Simulation summary

We ran r2SCAN on HSE06 geometries on a defect pair of substitutional Al on the Ga site and F at an interstitial site in IGZO in No. 10 (Ga and Zn ordered in rows, charge 0, spin 1/2, about C1 symmetry, nucleus: In with 6 O at 2.14 to 2.25 Å, 4.94 Å from the atom with the most spin) (remark: the isotropic part lacks core polarization) and found that its Fermi contact hyperfine parameter a of ¹¹⁵In is -7.87 MHz and its axial component of the ¹¹⁵In hyperfine tensor, (A∥ − a_iso)/2 is 0.28 MHz.
When a defect pair of an In vacancy and H at an interstitial site in bixbyite indium oxide in No. 206 (charge -1, spin 1/2, on the In site with 6 O at a mean 2.19 Å, about C1 symmetry, nucleus: In with 6 O at 2.06 to 2.29 Å, 2.29 Å from the atom with the most spin) is calculated with DD-PBE0 on HSE06 geometries (remark: this charge is never the stable one; the isotropic part lacks core polarization), the Fermi contact hyperfine parameter a of ¹¹⁵In is -53.0 MHz and the axial component of the ¹¹⁵In hyperfine tensor, (A∥ − a_iso)/2 is -2.03 MHz.